DFT results

- shorted MIM capacitor with a wurtzite Al0.67Sc0.33N(0001) dielectric and W(110) electrodes, 8 cation planes thick, ordered alloy with zigzag chains of the rarer cation, bcc W strained to fit the film, abrupt single-domain model, with 2/3 N added for each outermost cation at its top interface, polarized away from the top interface: r2SCAN+rVV10 (remark: not checked against measurements) bulk ⟨Δz⟩ (mean out-of-plane polar cation–anion offset) 0.50 Å
- (0001)-oriented wurtzite ZnO between short-circuited (110)-oriented WSi2 electrodes, t = 8 cation planes, tetragonal WSi2 electrodes strained to the film, ideal abrupt interfaces, single-domain: r2SCAN+rVV10 (remark: not checked against measurements) bulk ⟨Δz⟩ (mean out-of-plane polar cation–anion offset) 0.63 Å